Relaxed structures from a DFT study of these cases:
- MoCl5 adsorbed on a full inhibitor layer of butanal (bound by butanal → C4H7O* + ½ H2; 4.0 per nm²) on bare W(110)
- the reaction MoCl5 → MoCl4* + Cl* at a full inhibitor layer of butanal (bound by butanal → C4H7O* + ½ H2; 4.0 per nm²) on bare W(110)
- MoCl5 adsorbed on a full inhibitor layer of butanal (bound by butanal → C4H7O* + ½ H2; 4.0 per nm²), less one molecule per cell, on bare W(110)
- the reaction MoCl5 → MoCl4* + Cl* at a full inhibitor layer of butanal (bound by butanal → C4H7O* + ½ H2; 4.0 per nm²), less one molecule per cell, on bare W(110)

They can include metastable forms and reference structures, such as a clean host or a free molecule. Learned potentials proposed many of the starting structures, and made any amorphous part.

A slab (C20Cl5H35MoO5W84, net moment 1 μB), relaxed in r2SCAN+rVV10 with the first 42 atoms held:
150
Lattice="12.9382 0 0 -5.9863 11.47 0 0 0 27.5" pbc="T T F"
W 3.862 0.273 6
W 11.586 0.819 6
W 6.373 1.365 6
W 1.159 1.912 6
W 8.883 2.458 6
W 3.669 3.004 6
W -1.545 3.55 6
W 6.179 4.096 6
W 0.965 4.643 6
W 8.69 5.189 6
W 3.476 5.735 6
W -1.738 6.281 6
W 5.986 6.827 6
W 0.772 7.374 6
W 8.497 7.92 6
W 3.283 8.466 6
W -1.931 9.012 6
W 5.793 9.558 6
W 0.579 10.104 6
W -4.635 10.651 6
W 3.09 11.197 6
W 0 0 8.235
W 7.724 0.546 8.235
W 2.51 1.092 8.235
W 10.235 1.639 8.235
W 5.021 2.185 8.235
W -0.193 2.731 8.235
W 7.531 3.277 8.235
W 2.317 3.823 8.235
W 10.042 4.37 8.235
W 4.828 4.916 8.235
W -0.386 5.462 8.235
W 7.338 6.008 8.235
W 2.124 6.554 8.235
W -3.09 7.101 8.235
W 4.635 7.647 8.235
W -0.579 8.193 8.235
W 7.145 8.739 8.235
W 1.931 9.285 8.235
W -3.283 9.832 8.235
W 4.441 10.378 8.235
W -0.772 10.924 8.235
W 6.365 1.332 10.432
W -1.54 3.56 10.443
W 8.705 5.199 10.418
W 3.86 0.252 10.458
W 11.593 0.826 10.478
W 1.162 1.921 10.471
W 8.872 2.467 10.464
W 3.656 2.998 10.49
W 6.178 4.088 10.471
W 0.952 4.644 10.464
W 3.487 5.723 10.478
W -1.741 6.287 10.487
W 5.982 6.827 10.474
W 0.776 7.388 10.451
W 8.498 7.932 10.483
W 3.281 8.471 10.47
W -1.933 9.017 10.471
W 5.796 9.543 10.476
W 0.573 10.099 10.497
W -4.664 10.673 10.482
W 3.065 11.181 10.475
W 10.243 1.65 12.54
W 0.007 0.032 12.637
W 5.095 2.101 12.57
W 7.529 3.248 12.575
W -0.385 5.447 12.583
W 7.337 5.988 12.577
W 4.618 7.634 12.643
W -3.299 9.892 12.633
W 2.28 3.873 12.662
W 10.024 4.362 12.722
W 4.866 4.873 12.72
W 2.17 6.518 12.708
W -3.075 7.108 12.707
W -0.562 8.146 12.739
W 1.945 9.243 12.743
W 4.459 10.448 12.741
W 7.704 0.545 12.778
W 2.542 1.134 12.751
W -0.191 2.724 12.803
W 7.055 8.71 12.75
W -0.777 10.864 12.764
O 3.662 3.77 14.195
C 9.509 0.469 14.412
C 3.766 2.332 14.364
C -1.301 4.231 14.412
O 5.844 7.935 14.372
C 6.317 5.532 14.542
H 10.011 1.476 14.594
C 6.73 6.915 14.646
C 2.771 7.886 14.564
O 8.152 0.573 14.679
O 10.271 4.26 14.656
H -0.829 5.23 14.67
H 5.197 5.488 14.661
O 2.037 9.052 14.669
Cl -4.818 9.899 14.682
C 2.565 1.711 14.909
H 4.735 2.079 14.851
H 7.082 3.531 14.907
H 3.801 8.052 14.896
Mo -2.258 9.143 14.9
C 4.32 10.815 14.928
H 1.804 2.481 14.98
C -0.522 3.118 14.979
C 2.28 6.563 14.959
Cl -3.198 6.951 15.128
H 1.239 6.514 15.238
Cl -0.358 7.887 15.18
Cl -0.652 11.007 15.186
H -1.216 2.336 15.294
H 12.156 0.36 15.425
C 7.022 4.515 15.43
H 7.462 7.195 15.395
H 3.653 10.079 15.373
H 8.054 4.831 15.595
H 1.061 4.267 15.906
H 4.163 6.185 15.94
C 5.435 11.163 15.896
H 3.03 4.855 16.073
C 3.105 5.942 16.072
H 5.974 10.246 16.144
H -2.98 11.403 16.078
C 2.557 0.911 16.192
C 0.284 3.555 16.201
H 1.511 0.718 16.452
H 0.791 2.693 16.633
H 5.29 3.933 16.609
C 6.315 4.279 16.761
H -1.068 5.109 16.939
H 10.345 1.255 16.968
H 4.334 1.703 17.149
C 10.893 0.332 17.179
C 3.262 1.619 17.346
C -0.607 4.178 17.277
H 6.275 5.206 17.339
Cl -2.635 9.254 17.278
H 6.845 3.531 17.353
C 2.655 6.502 17.422
H 2.75 7.59 17.447
H 2.869 2.627 17.509
H -1.413 3.495 17.556
H 1.607 6.261 17.614
H 4.217 11.127 17.692
H 11.708 0.572 17.866
H -0.028 4.399 18.176
H 3.253 6.086 18.236
H 3.145 1.048 18.268

A slab (C20Cl5H35MoO5W84, net moment 2 μB), relaxed in r2SCAN+rVV10 with the first 42 atoms held:
150
Lattice="12.9382 0 0 -5.9863 11.47 0 0 0 27.5" pbc="T T F"
W 3.862 0.273 6
W 11.586 0.819 6
W 6.373 1.365 6
W 1.159 1.912 6
W 8.883 2.458 6
W 3.669 3.004 6
W -1.545 3.55 6
W 6.179 4.096 6
W 0.965 4.643 6
W 8.69 5.189 6
W 3.476 5.735 6
W -1.738 6.281 6
W 5.986 6.827 6
W 0.772 7.374 6
W 8.497 7.92 6
W 3.283 8.466 6
W -1.931 9.012 6
W 5.793 9.558 6
W 0.579 10.104 6
W -4.635 10.651 6
W 3.09 11.197 6
W 0 0 8.235
W 7.724 0.546 8.235
W 2.51 1.092 8.235
W 10.235 1.639 8.235
W 5.021 2.185 8.235
W -0.193 2.731 8.235
W 7.531 3.277 8.235
W 2.317 3.823 8.235
W 10.042 4.37 8.235
W 4.828 4.916 8.235
W -0.386 5.462 8.235
W 7.338 6.008 8.235
W 2.124 6.554 8.235
W -3.09 7.101 8.235
W 4.635 7.647 8.235
W -0.579 8.193 8.235
W 7.145 8.739 8.235
W 1.931 9.285 8.235
W -3.283 9.832 8.235
W 4.441 10.378 8.235
W -0.772 10.924 8.235
W 6.375 1.351 10.412
W 8.703 5.191 10.422
W 0.761 7.378 10.45
W 3.083 11.207 10.446
W 3.86 0.26 10.486
W 11.604 0.823 10.483
W 1.172 1.904 10.47
W 8.877 2.468 10.476
W 3.662 3.012 10.498
W -1.542 3.555 10.45
W 6.185 4.082 10.492
W 0.958 4.646 10.471
W 3.488 5.72 10.482
W -1.751 6.282 10.474
W 5.966 6.813 10.493
W 8.495 7.908 10.5
W 3.275 8.466 10.469
W -1.959 9.008 10.456
W 5.798 9.542 10.474
W 0.568 10.112 10.472
W -4.646 10.655 10.495
W 10.251 1.649 12.552
W 5.026 2.143 12.636
W 7.541 3.263 12.584
W 2.283 3.836 12.638
W -0.388 5.435 12.562
W 7.323 5.962 12.623
W 1.942 9.284 12.564
W -0.769 10.903 12.587
W 2.519 1.068 12.703
W -3.101 7.101 12.661
W 4.59 7.639 12.661
W -0.579 8.16 12.729
W 7.053 8.757 12.689
W -3.288 9.843 12.681
W 4.399 10.409 12.715
W 6.944 11.464 12.653
W 7.703 0.533 12.777
W -0.177 2.721 12.792
W 10.027 4.37 12.771
W 4.82 4.895 12.812
W 2.123 6.586 12.75
O 5.939 8.047 14.333
C 9.531 0.432 14.432
O 3.513 4.17 14.359
C 1.191 8.058 14.449
C -1.155 4.247 14.464
H 10.044 1.438 14.608
H 2.727 1.743 14.636
C 3.871 1.747 14.563
C 6.342 5.656 14.646
C 6.833 7.022 14.628
O -0.172 8.162 14.65
O 8.177 0.536 14.697
C 4.357 3.108 14.655
O 10.413 4.354 14.688
H -0.638 5.225 14.706
H 1.711 9.044 14.674
H 5.244 5.678 14.847
Cl -3.183 8.489 14.842
C 1.92 6.885 14.944
C 4.336 10.764 14.903
H 12.253 0.271 15.031
C -0.452 3.058 14.967
H 7.048 3.686 15.242
H -1.64 11.238 15.295
H -1.178 2.369 15.4
H 1.217 6.159 15.36
H 7.581 7.321 15.358
H 3.72 10.036 15.436
H 5.044 3.342 15.462
H 1.451 3.937 15.491
H 8.174 4.99 15.522
H 3.79 7.823 15.469
C 4.461 0.813 15.614
C 7.114 4.733 15.585
C 5.637 11.044 15.63
H 5.539 1 15.685
H 6.203 10.115 15.704
C 0.701 3.273 15.931
C 3.071 7.121 15.903
H 3.605 6.175 16.036
H 1.201 2.31 16.081
H 2.746 0.697 16.941
C 11.421 0.174 17.021
C 3.788 1.025 16.97
H 10.814 1.082 16.981
C 6.649 4.846 17.035
H 5.594 4.58 17.147
H 3.799 2.084 17.243
H -0.199 4.823 17.165
Cl -2.86 6.124 17.15
H 2.117 8.612 17.165
C 0.25 3.833 17.279
C 2.606 7.64 17.263
H 6.768 5.872 17.393
Cl -0.818 9.336 17.405
H 12.375 0.421 17.492
Cl -4.706 9.521 17.594
H -0.499 3.187 17.744
H 7.236 4.196 17.686
H 1.884 6.957 17.718
Mo -2.795 8.31 17.661
H 4.916 10.929 17.665
H 4.294 0.469 17.758
H 1.093 3.924 17.968
H 3.447 7.753 17.95
Cl -2.71 8.082 19.912

A slab (C20Cl5H35MoO5W84, net moment 1.1 μB), relaxed in r2SCAN+rVV10 with the first 42 atoms held:
150
Lattice="12.9382 0 0 -5.9863 11.47 0 0 0 27.5" pbc="T T F"
W 3.862 0.273 6
W 11.586 0.819 6
W 6.373 1.365 6
W 1.159 1.912 6
W 8.883 2.458 6
W 3.669 3.004 6
W -1.545 3.55 6
W 6.179 4.096 6
W 0.965 4.643 6
W 8.69 5.189 6
W 3.476 5.735 6
W -1.738 6.281 6
W 5.986 6.827 6
W 0.772 7.374 6
W 8.497 7.92 6
W 3.283 8.466 6
W -1.931 9.012 6
W 5.793 9.558 6
W 0.579 10.104 6
W -4.635 10.651 6
W 3.09 11.197 6
W 0 0 8.235
W 7.724 0.546 8.235
W 2.51 1.092 8.235
W 10.235 1.639 8.235
W 5.021 2.185 8.235
W -0.193 2.731 8.235
W 7.531 3.277 8.235
W 2.317 3.823 8.235
W 10.042 4.37 8.235
W 4.828 4.916 8.235
W -0.386 5.462 8.235
W 7.338 6.008 8.235
W 2.124 6.554 8.235
W -3.09 7.101 8.235
W 4.635 7.647 8.235
W -0.579 8.193 8.235
W 7.145 8.739 8.235
W 1.931 9.285 8.235
W -3.283 9.832 8.235
W 4.441 10.378 8.235
W -0.772 10.924 8.235
W 6.374 1.335 10.424
W 8.692 5.209 10.411
W 3.865 0.254 10.459
W 11.581 0.842 10.494
W 1.174 1.909 10.452
W 8.882 2.453 10.476
W 3.659 3.001 10.485
W -1.551 3.561 10.456
W 6.184 4.103 10.487
W 0.946 4.647 10.465
W 3.487 5.72 10.479
W -1.738 6.292 10.474
W 5.976 6.823 10.498
W 0.777 7.385 10.452
W 8.482 7.92 10.492
W 3.282 8.472 10.474
W -1.922 9.03 10.453
W 5.794 9.554 10.485
W 0.584 10.102 10.497
W -4.664 10.671 10.469
W 3.075 11.191 10.486
W 0.023 0.02 12.643
W 10.255 1.682 12.634
W 5.115 2.096 12.567
W 7.49 3.222 12.554
W 9.94 4.417 12.601
W -0.377 5.398 12.593
W -3.051 7.186 12.603
W 4.598 7.636 12.615
W -3.298 9.867 12.65
W 2.588 1.101 12.733
W 2.327 3.853 12.66
W 7.329 5.973 12.741
W 2.149 6.504 12.706
W -0.596 8.124 12.718
W 7.031 8.723 12.748
W 1.911 9.226 12.745
W -0.74 10.856 12.725
W 7.722 0.562 12.809
W -0.058 2.716 12.759
W 4.861 4.876 12.765
W 4.43 10.488 12.767
O 10.401 3.207 14.21
O 3.613 3.719 14.261
C 3.78 2.277 14.36
C -1.248 3.797 14.366
O 5.739 8.044 14.368
C 9.472 0.385 14.511
Cl 9.312 5.86 14.549
C 2.613 7.89 14.599
Cl -5.021 10.13 14.576
O 8.087 0.526 14.708
C 6.162 5.634 14.659
H 5.036 5.66 14.667
C 6.616 7.025 14.681
O 1.802 8.999 14.681
H 4.79 2.058 14.79
H 9.98 1.296 14.861
C 2.665 1.516 14.917
H 1.797 2.159 14.947
H -1.307 4.766 14.884
H 3.629 8.099 14.943
Mo -2.281 9.243 14.896
C -0.257 2.907 14.984
C 2.151 6.557 14.952
C 4.183 10.635 14.956
H 6.944 3.69 15.213
H 1.102 6.526 15.201
Cl -0.751 7.51 15.157
Cl -0.532 10.822 15.182
H -0.707 1.967 15.307
H 3.449 9.927 15.322
H 7.349 7.326 15.429
H 11.953 0.13 15.71
C 6.698 4.649 15.702
H 0.78 4.581 15.821
H 3.998 6.224 15.994
C 5.232 10.855 16.031
C 0.438 3.597 16.15
H 2.899 4.865 16.083
H 7.636 5.032 16.102
C 2.946 5.952 16.09
H -2.899 11.157 16.054
C 2.72 0.715 16.2
H 5.786 9.926 16.184
H 1.688 0.575 16.539
H 1.331 3.061 16.47
H 4.817 3.946 16.542
Cl -3.438 8.397 16.774
C 5.763 4.372 16.873
H 4.598 1.417 17.035
H -1.387 4.329 17.096
H 10.056 0.776 17.236
C 3.546 1.343 17.315
C -0.503 3.735 17.346
H 5.548 5.287 17.429
C 2.441 6.496 17.427
C 4.601 11.297 17.351
H 3.19 2.35 17.546
H 2.513 7.587 17.458
H 6.233 3.666 17.56
H 1.392 6.235 17.585
H -0.848 2.754 17.68
H 3.877 10.557 17.701
H 5.358 11.425 18.129
H 3.484 0.743 18.226
H -0.002 4.221 18.186
H 3.02 6.091 18.261
